Simulation summary

1. Ca2OS in R-3m: DFT (r2SCAN) average electron effective mass 0.49 m₀
2. Cs2KRbAu2P2 in Pm: optB88-vdW average electron effective mass 0.39 m₀
3. Cd4S2SeTe in #160: hybrid DFT (HSE06) average electron effective mass 0.13 m₀
4. CuInSiSe4 in I-4: DFT (r2SCAN) average electron effective mass 0.19 m₀